Simulation summary

Within transition-state theory on optB88-vdW//r²SCAN+rVV10, H2O adsorbed on a full inhibitor layer of butylphosphonic acid (bound by BuPO3H2 + OH* → PC4H10O3* + H2O; 0.7 per nm²) on methylated a-SiO2 representing SiOCH, with surface densities of 2.8 nm⁻² for Si-CH3 and 1.4 nm⁻² for OH (1.45 nm² cell, gas at 10 Pa) (remark: r2SCAN+rVV10 missed its lab check on layers' densities and losses; one patch of a glass that a learned potential made; the slab may have a lower form) is found to have a log10 of the equilibrium fractional coverage by the intact molecule, ignoring reactions (250 °C) of -7.2.
MoCl5 adsorbed on a full inhibitor layer of trimethoxy(propyl)silane (bound by Si(nPr)(OMe)3 → SiC5H13O2* + CH2O* + ½ H2; 2.0 per nm²), less one molecule per cell, on pristine Mo(110) (1.54 nm² cell, gas at 10 Pa) was studied in transition-state theory on optB88-vdW//r²SCAN+rVV10 (remark: not checked against measurements; its electronic state is in doubt; with estimated vibrations), where its log10 of the equilibrium fractional coverage by the intact molecule, ignoring reactions (400 °C) equals 0.0.
Within transition-state theory on HSE06-D3(BJ)//r²SCAN+rVV10, tetraisopropoxohafnium adsorbed on NH2/NH-terminated amorphous Si3N4 (4.3 NH2/nm², 4.3 NH/nm²) (2.33 nm² cell, gas at 10 Pa) (remark: not checked against measurements; one patch of a glass that a learned potential made; the slab has a lower form) is found to have a log10 of the equilibrium fractional coverage by the intact molecule, ignoring reactions (250 °C) of -0.2.
Within transition-state theory on rev-vdW-DF2//r²SCAN+rVV10, (ethylcyclopentadienyl)(pyrrolyl)ruthenium adsorbed on a full inhibitor layer of aniline (bound by aniline → C6H6N* + ½ H2; 1.9 per nm²) on pristine Ru(0001) (1.57 nm² cell, gas at 10 Pa) (remark: not checked against measurements; the inhibitors move aside, over an unknown barrier; with estimated vibrations) is found to have a log10 of the equilibrium fractional coverage by the intact molecule, ignoring reactions (250 °C) of 0.0.
Bis(ethylcyclopentadienyl)ruthenium adsorbed on a full inhibitor layer of trimethoxy(propyl)silane (bound by Si(nPr)(OMe)3 → SiC5H13O2* + CH3O*; 1.7 per nm²), less one molecule per cell, on bare TiN(100) (1.78 nm² cell, gas at 10 Pa) was studied in transition-state theory on rev-vdW-DF2//r²SCAN+rVV10 (remark: not checked against measurements; its electronic state is in doubt; with estimated vibrations), where its log10 of the equilibrium fractional coverage by the intact molecule, ignoring reactions (250 °C) equals -7.2.
Mo(CO)6 adsorbed on a full inhibitor layer of 1-octanethiol (bound by OctSH + OH* → C8H17S* + H2O; 4.5 per nm²), less one molecule per cell, on amorphous Al2O3 with 7.2 OH per 100 Å² of surface (1.11 nm² cell, gas at 10 Pa) was studied in transition-state theory on r²SCAN+rVV10 (remark: not checked against measurements; one patch of a glass that a learned potential made; the slab has a lower form; with estimated vibrations), where its log10 of the equilibrium fractional coverage by the intact molecule, ignoring reactions (250 °C) equals -8.7.
MoO2Cl2 adsorbed on a full inhibitor layer of pyridine (bound by pyridine → C5H4N* + ½ H2; 4.7 per nm²) on pristine W(110) (1.48 nm² cell, gas at 10 Pa) was studied in transition-state theory on optB88-vdW//r²SCAN+rVV10 (remark: not checked against measurements; it binds more strongly between the inhibitors; the adsorbed precursor is ionized, so this holds only at about one per cell; with estimated vibrations), where its log10 of the equilibrium fractional coverage by the intact molecule, ignoring reactions (400 °C) equals -5.6.
Within transition-state theory on HSE06-D3(BJ)//r²SCAN+rVV10, tricarbonyl(2,3-dimethylbutadiene)ruthenium adsorbed on Mo native oxide, modeled as a-MoO3 with 4.1 OH/nm² (1.46 nm² cell, gas at 10 Pa) (remark: not checked against measurements; an electron probably moves on adsorption; one patch of a glass that a learned potential made) is found to have a log10 of the equilibrium fractional coverage by the intact molecule, ignoring reactions (250 °C) of -7.3.